[DFT-PBE] orthorhombic ZrTaTi2Si4 (space group #65) (remark: doubtful: it includes the strain energy of another functional's geometry): relative energy E_rel (reference: Pmmm ordering) = -5.879 meV atom⁻¹
[DFT-PBEsol] IrNi2Cu (space group P4/mmm) (remark: doubtful: it includes the strain energy of another functional's geometry): relative energy E_rel (reference: Pmmm ordering) = 74.28 meV atom⁻¹
[DFT-PBE] orthorhombic CsGeI2Br (space group #25): relative energy E_rel (reference: Pmmm ordering) = 12.56 meV atom⁻¹
[DFT (LDA)] orthorhombic CsCdI2Br (space group #69): relative energy E_rel (reference: Pmmm ordering) = 19.20 meV atom⁻¹
[DFT (LDA)] orthorhombic titanium aluminide (space group #47), P4/mmm configuration (remark: doubtful: it includes the strain energy of another functional's geometry): relative energy E_rel (reference: Pmmm ordering) = -226.6 meV atom⁻¹
[r2SCAN0] Mg3CdF8 (space group Amm2) (remark: doubtful: it includes the strain energy of another functional's geometry): relative energy E_rel (reference: Pmmm ordering) = -16.31 meV atom⁻¹
[PET-OMat-S (machine-learned potential)] monoclinic ordered Sc0.75Ga0.25N (space group #15): relative energy E_rel (reference: Pmmm ordering) = -2.112 meV atom⁻¹
[TPSS] Ti2NbN3 (space group Immm) (remark: doubtful: it includes the strain energy of another functional's geometry): relative energy E_rel (reference: Pmmm ordering) = -13.40 meV atom⁻¹
[DFT-r2SCAN] Fe2CoCu (space group I4/mmm) (remark: doubtful: it includes the strain energy of another functional's geometry): relative energy E_rel (reference: Pmmm ordering) = -42.81 meV atom⁻¹
[WC] tetragonal Fe2PtPd (space group #123) (remark: doubtful: it includes the strain energy of another functional's geometry): relative energy E_rel (reference: Pmmm ordering) = -1.874 meV atom⁻¹
[DFT-PBE] orthorhombic GeHf3O8 (space group #38): relative energy E_rel (reference: Pmmm ordering) = -3.764 meV atom⁻¹
[DFT-PBEsol] orthorhombic ZrGe2SiO8 (space group #38) (remark: doubtful: it includes the strain energy of another functional's geometry): relative energy E_rel (reference: Pmmm ordering) = -22.41 meV atom⁻¹